First-principles data

Formula & Symmetry & Case & Theory & Remark & Result \\
\hline
ordered GeSe$_{0.75}$S$_{0.25}$ & P$\bar{1}$ & point defect $\mathrm{Sb_{Ge}}$, at the 2i position of the ordered alloy, a site surrounded by 1 S and 2 Se atoms at 2.53 Å on average & hybrid DFT (HSE06) & this method missed its lab check & highest stable defect charge state 1 e; lower limit of the stable charge states -1 e \\
amorphous 2:1:1 indium-gallium-zinc oxide & - & Ga atom (neighbours O at 1.95, 1.96, 1.97, 2.11 and 2.13 Å; H at 1.61 Å; nearest metal Zn at 2.77 Å; 1.61 Å from the defect) at interstitial H (charge -1; as H on metal; nearest metals Ga at 1.6 Å, In at 2.6 Å, Ga at 2.7 Å, Zn at 2.7 Å and Ga at 2.8 Å) & r2SCAN ΔSCF & not checked against measurements; a learned potential made the glass; usually not the lowest form at this charge; without the cell's charged background, about 0.2 eV higher per unit of positive charge & ΔBE(Ga 2p) relative to the Ga mean in the defect-free film -0.83 eV \\
a-SiO$_2$ with 4.1 surface OH sites per nm² & - & band of the rock of CH3 bonded to N (mixed with the rock of CH3 bonded to C; the higher in wavenumber of 2 such; 3 modes per cell) at the reacting site before the step O-H* + O-Hf(NEtMe)3* → (O)2Hf(NEtMe)2* + HNEtMe (earlier: Hf(NEtMe)4 binds at O-H and loses NEtMe as HNEtMe), computational cell 1.5 nm² in area & DFT-PBEsol & such values missed their lab check in r2SCAN+rVV10; one small patch, and a learned potential made the glass & ω$_{harm}$ (intensity-weighted mean) 1208 cm⁻¹ \\
elementary step Mo((CH$_3$)$_3$CN)2(N(CH$_3$)$_2$)2(ads) → Mo((CH$_3$)$_3$CN)2(N(CH$_3$)$_2$)(ads) + N(CH$_3$)$_2$(ads) on CH$_3$-precovered Mo(321) (5.4 CH$_3$ nm⁻²) & - & slab area 1.67 × 10⁻¹⁴ cm² per cell & r2SCAN+rVV10//rev-vdW-DF2 & the same calculation in rev-vdW-DF2 missed its lab check on clean surfaces' barriers; the layer rearranges into a higher form than its reference, and a lower one may exist; an adsorbed state may be short-lived; the barrier may be far too high, as the path may not begin at the reactant's lowest pose; the saddle has no imaginary mode on a rigid slab; the search may have missed a lower arrangement of the layer & activation energy from the adsorbed reactant 0.75 eV \\
Hf$_{0.5}$Zr$_{0.5}$O$_2$ + 3.12 at.% Ba + 3.12 at.% W (cation basis), orthorhombic Pbca, antipolar & - & fully relaxed, single Hf$_{15}$Zr$_{15}$BaWO$_{64}$ SQS & r2SCAN+rVV10 & - & effective coordination number (ECN) of Ba 7.0; mean bond distance of Ba to its bonded neighbours 2.503 angstrom; effective coordination number (ECN) of Hf 6.8; mean bond distance of Hf to its bonded neighbours 2.136 angstrom; effective coordination number (ECN) of Zr 6.7; mean bond distance of Zr to its bonded neighbours 2.147 angstrom \\
second transition state in the aqueous cleavage of the Si-O bond of Si(OH)2-O in the ring Si(OH)2O(SiH2O)2 (a cluster model of strained SiO2) by water (helped by NH3) & - & 3 further explicit waters, etchant at 1 mol/L, associative path; at this point: Si-O breaks & B3LYP-D4/C-PCM & - & internuclear distance of the scissile Si–O bond to the leaving group 2.243 angstrom; magnitude of the imaginary vibrational frequency 194 cm⁻¹ \\
hydroxylated α-Al$_2$O$_3$(0001) (15.3 bridging OH nm⁻²) & - & reaction O-H* + BF3 → O-BF2* + HF (first ligand exchange), simulation box cross-sectional area: 1.37 nm2 & r2SCAN+rVV10 & - & final-state B–O bond length (new bond) 1.33 angstrom \\
SiH$_3$N(CH$_3$)$_2$ on Ru/Si-terminated CsCl-type RuSi(110) precovered with 12.3 O atoms per square nanometre & - & slab area 0.97 × 10⁻¹⁴ cm² per cell & RPBE//rev-vdW-DF2 & the same calculation in rev-vdW-DF2 missed its lab check on clean surfaces; the surface itself rearranges; the layer rearranges into a lower form than its reference; an adsorbed state may be short-lived; it may split as it lands; the search may have missed a lower arrangement of the layer; may include a further rebuilding of the surface; it binds differently on the clean surface & change in E$_{ads}$ with respect to the pristine surface (positive = less strongly bound) 1.14 eV \\
zinc-blende aluminum arsenide & - & $\mathrm{V_{As}}$-$\mathrm{H_{i}}$ associate, charge -1, Cs symmetry, local vibrational mode: the highest of 5, mainly a stretch of Al-H & DFT (r2SCAN) & rough, as the stretch pulls hard on its neighbours & H→D isotope shift of the defect's harmonic vibrational frequency -491.0 cm⁻¹; ratio of harmonic wavenumbers before and after replacing the H atom in the defect with deuterium 1.400 \\
monoclinic hafnia & - & $\mathrm{Al_{Hf}}$-$\mathrm{Nb_{Hf}}$ associate, charge +1, spin 1/2, about C1 symmetry, nucleus: O with 3 Hf at 2.03 to 2.16 Å, 2.76 Å from the atom with the most spin & hybrid DFT (HSE06) & a lower, rearranged state exists & ¹⁷O hyperfine coupling (A$_{xx}$ + A$_{yy}$ + A$_{zz}$)/3 -8.66 MHz; ¹⁷O dipolar hyperfine coupling T (A∥ = a$_{iso}$ + 2T) -7.20 MHz; C$_Q$(¹⁷O) 1.30 MHz; quadrupole asymmetry parameter 0.70; spin density integrated over the atom's Voronoi cell 0.040 electrons; integrated s spin density inside the atomic PAW sphere 0.001 electrons \\
tungsten disilicide & I4/mmm & point defect $\mathrm{Rh_{Si}}$, chemical potentials bounded by the elemental phases or spontaneous vacancy formation, competing compounds not considered & optB86b-vdW on r2SCAN geometries & not checked against measurements; may not be converged with the cell's size & Rh impurity formation energy in the W-rich limit, referenced to bulk Rh 1.55 eV; Rh impurity formation energy in the Si-rich limit, referenced to bulk Rh 2.01 eV \\
amorphous 3:1:2 indium-gallium-zinc oxide & - & Zn atom (bonded to 4 O and 1 H; to 6 O without the defect; 1.92 Å from the defect) at an O vacancy holding one H (charge -1; as H on metal; the missing O was bonded to 1 In and 3 Zn; nearest metals Zn at 1.7 Å, Zn at 1.9 Å, In at 2.0 Å, Zn at 2.1 Å and Zn at 3.3 Å) & LAK on r2SCAN geometries & such values missed their lab check; a learned potential made the glass; it may ionize in a larger cell; metals trap two of the electrons, and in HSE06 such forms are almost never as stable as charge +1 & ⁶⁷Zn NQCC (C_Q) 24.6 MHz \\
W_Ga near the a-HfO$_2$/a-InGaZnO$_4$ interface & - & 1.4 Å from interface 1 on the amorphous InGaZnO$_4$ side & TASK & one site in one model; one charge is only metastable; the glass itself may hold the carrier; includes a wider rearrangement of the stack & E$_t$ − E$_v$ (+3/+2), a-InGaZnO$_4$ 2.79 eV; E$_t$ − E$_v$ (+2/+1), a-InGaZnO$_4$ 3.31 eV; E$_t$ − E$_v$ (+2/0), a-InGaZnO$_4$ 3.13 eV \\
(2×1) phase of H-covered Si(001) & - & those unreacted Si-H bonds that were held in place (13 per cell) around the step H* + H* → H2(g) (at neighbouring atoms of two dimers in one row (Si-H and Sn-H)), computational cell 2.4 nm² in area & finite-field PBEsol & not checked against measurements; the product may have lower forms; each bond is taken as a local mode & total infrared stretching intensity after the reaction step, polarised perpendicular to the surface 160 km/mol \\
gas-phase ligand exchange between AlF$_3$ and BBr$_3$ to form AlBrF$_2$ and BBr$_2$F & - & - & PW6B95-D3(BJ)//ωB97X-D3(BJ) & not checked against measurements & ΔH of reaction at 298 K -45.4 kJ/mol \\
amorphous 2:2:1 indium-gallium-zinc oxide & - & O atom (of a hydroxyl; neighbours Zn at 2.04 Å (which has 5 O), In at 2.23 Å (6 O), In at 2.38 Å (7 O); H at 0.970 Å; 0.97 Å from the defect) at interstitial H (charge +1; as a hydroxyl; nearest metals In at 2.5 Å, In at 2.7 Å, In at 2.7 Å, In at 2.7 Å and Zn at 2.7 Å), spectral broadening 1 eV, measured ZnO peak used as the energy calibration standard & LAK with a full core hole on r2SCAN geometries & not checked against measurements; a learned potential made the glass; includes a lasting rearrangement of the glass & cross section at the 1st of 2 maxima in the O K-edge NEXAFS spectrum 1.28 Mb; O K-edge XAS intensity at the top of peak 2 of 2 (as a cross section) 0.58 Mb \\
bulk BAs (F-43m) in which 1.56% of the arsenic sites are occupied by tellurium (impurity density 5.7×10²⁰ cm⁻³) & - & non-SOC calculation, ordered array of neutral impurities, host at its undoped r2SCAN lattice constants & HSE06 on r2SCAN geometries & this method missed its lab check & calculated host band gap change from the same number of free electrons alone (jellium countercharge, no dopant atoms) -0.019 eV; electron optical effective mass (undoped host, same electron concentration, jellium background) 0.323 m_e; Drude plasma frequency of the pristine host with the same electron concentration and a uniform compensating background 1.56 eV \\
a (001) superlattice of rock-salt MgO and ZnO & - & 2 and 2 cation planes in turn, stress-free, space group P4/nmm & HSE06 on r2SCAN+rVV10 geometries & not checked against measurements & calculated bandgap energy 3.95 eV \\
4H-SiC & P63mc & Ir on Si's site, 4H polytype, charge -2, spin 3/2, on the hexagonal site of Si, about C3v symmetry, nucleus: C with 4 Si at 1.87 to 1.90 Å, 4.8 Å from the atom with the most spin, mean of 3 alike & PBEsol on HSE06 geometries & - & carbon-13 contact hyperfine coupling 4.47 MHz; dipolar part of the ¹³C hyperfine interaction, (A∥ − A$_{iso}$)/2 0.41 MHz; spin density integrated over the atom's Voronoi cell 0.013 electrons \\
electron-impact appearance of PH$_2$⁺ from gaseous PH$_2$(hmds), with neutral hmds and 2 e⁻ as co-products & - & hmds: bis(trimethylsilyl)amido & PBE0-D3(BJ)//ωB97X-D3(BJ) & not checked against measurements & thermochemical reaction threshold ΔE(0 K) 13.28 eV \\
gaseous Hf(NH2)2(NMe2)2 & - & name: diamidobis(dimethylamido)hafnium & G0W0@ωB97X-D3(BJ)//ωB97X-D3(BJ) & not checked against measurements & binding energy of the occupied level numbered 7 from the HOMO, degenerate sets counted once 12.8 eV; binding energy of the occupied level numbered 8 from the HOMO, degenerate sets counted once 12.8 eV; binding energy of the occupied level numbered 9 from the HOMO, degenerate sets counted once 13.7 eV; binding energy of the occupied level numbered 10 from the HOMO, degenerate sets counted once 14.9 eV; binding energy of the occupied level numbered 11 from the HOMO, degenerate sets counted once 15.2 eV; binding energy of the occupied level numbered 12 from the HOMO, degenerate sets counted once 15.5 eV \\
clean (010)-oriented NiSi surface (Pnma convention, b shorter than a and c) & - & C atom (in C2H6N; bonded to 3 H and N; one of 2 alike) of reacted Ta(NMe2)5 (split into C8H24N4Ta (on Ni and Si) and C2H6N (on Ni and Si)), areal coverage of 0.44 per square nanometer & PBEsol ΔSCF on r2SCAN+rVV10 geometries & its lab check passed, but had no case like this; the thin slab distorts; the surface is metastable, as it has a lower form; other products may be lower & binding energy of the C 1s photoemission line (zero at the Fermi level, calibrated using one measured line) 285.68 eV \\
antiparallel (AP) bilayer with CdCl$_2$ above SnSe$_2$ in the sliding transition from initial AbC AcB to final AbC BaC stacking & - & site letters run upward, cations lowercase and anions uppercase, layers constrained to equal in-plane lattice constants & DFT (LDA) & not checked against measurements & interlayer shear strength τ$_s$ out of AbC AcB stacking 256 MPa \\
zinc-blende ZnS & F-43m & vanadium (V, which isn't a vacancy) on Zn's site, net spin 2 μB at charge +1 and 3 μB at charge 0 & DD-r2SCAN & such values missed their lab check & full width at half maximum of the emission band at 0 K for electron capture at charge +1 0.28 eV; PL FWHM (0 K, hole capture, initial charge 0) 0.28 eV \\
decomposition of Co(CO)$_3$(NO)* to Co(CO)$_2$(NO)* + CO* on CH$_3$-covered Co/Si-terminated CoSi(100) at 5.1 CH$_3$/nm² & - & slab area 1.17 × 10⁻¹⁴ cm² per cell & RPBE//rev-vdW-DF2 & the surface itself rearranges; the layer rearranges into a higher form than its reference, and a lower one may exist; an adsorbed state may be short-lived; the barrier may be too high, as the path starts above the reactants' lowest state; the reactant is unbound in this method, so this means little & activation energy from the adsorbed reactant 0.78 eV \\
O-deficient site (V_O) with added N close to the a-HfO$_2$/a-In$_3$GaZn$_2$O$_8$ interface & - & 0.0 Å from interface 2 on the amorphous HfO$_2$ side & HISS & one site in one model; includes a wider rearrangement of the stack; the same calculation in HSE06 missed its lab check & E$_t$ − E$_v$ (+4/+2), a-In$_3$GaZn$_2$O$_8$ 1.71 eV \\
Ir(CH$_2$CHCH$_2$)(CO)$_3$* dissociation into Ir(CH$_2$CHCH$_2$)(CO)$_2$* and CO* on Ir(211) with 2.2 preadsorbed CH$_2$CHCH$_2$ per nm² & - & slab area 1.82 × 10⁻¹⁴ cm² per cell & harmonic transition-state theory on optB88-vdW//rev-vdW-DF2 & the same calculation in rev-vdW-DF2 missed its lab check on clean surfaces' barriers; may be too fast, as any rise to the separated fragments isn't counted & log10(reaction probability per collision from the gas) at 300 °C, site blocking by the layer ignored 0.0 \\
bixbyite-phase In$_2$O$_3$(111) after hydroxylation, with 3.4 OH/nm² in bridging positions & - & surface In atom (bonded to 5 O, and to O of the adsorbate; 1.4 Å below the adsorbate-free surface's top heavy atom) beside reacted acetylacetone (enol) (split into C5H7O2 (on In) and H (on O)), areal coverage of 0.56 per square nanometer & HSE06 ΔSCF on r2SCAN+rVV10 geometries & other products may be lower & In 3d5/2 core-level shift with respect to the substrate line 0.11 eV \\
gas-phase ligand exchange between TaF$_5$ and BBr$_3$ to form TaBrF$_4$ and BBr$_2$F & - & - & ωB97X-D3(BJ) & - & reaction entropy ΔS$_r$ (298 K, 1 bar) 16.5 J/(mol K); zero-point energy correction to the reaction enthalpy 1.9 kJ/mol \\
acid attack by aqueous H$_3$O⁺ on the silicon nitride model cluster Si(NH$_2$)$_3$-NH$_2$ with hydrolysis of its Si–N bond & - & associative pathway, 2 additional explicit waters, etchant concentration 1 mol/L & LC-ωPBE-D3(BJ)/SMD//B3LYP-D4 & this method missed its lab check; ωB97M-V's Si-N barriers are far below those from measured etch rates & Gibbs free energy barrier at 25 °C (largest rise from the reactants or any preceding minimum) 39.0 kJ/mol; common logarithm of the transition-state theory (TST) rate per bond per second in 1 molar etchant at 25 °C 6.0 \\
monoclinic zirconium dioxide & - & $\mathrm{Sc_{Zr}}$-$\mathrm{Ta_{Zr}}$ associate, charge +1, spin 1/2, about C1 symmetry, nucleus: Zr with 7 O at 2.06 to 2.23 Å, 2.2 Å from the atom with the most spin & r2SCAN on HSE06 geometries & - & C$_Q$(⁹¹Zr) -24.1 MHz; spin density integrated over the atom's Voronoi cell -0.014 electrons \\
ordered Hf$_{0.5}$Zr$_{0.5}$O$_2$ & Pc & point defect $\mathrm{N_{i}}$, net spin moment: 1 μB for charge +4, 0 μB for charge +3, metastable defect configuration for charge +3 & HISS & one charge is never the lowest (negative U); an unsure charge correction; the host also self-traps holes; such barriers missed their lab check, and real ones can be far lower & classical hole capture barrier at charge +3 from the configuration coordinate diagram 0.08 eV; Marcus activation energy for hole capture by the defect in charge state +3 0.08 eV \\